Formula & Symmetry & Case & Functional & Calculated minimum direct band gap [eV] \\
\hline
LaPbO₂Br & I4mm, No. 107 & +2% biaxial strain in the (001) plane, other dimensions held & DFT-HSE06 & 4.041 \\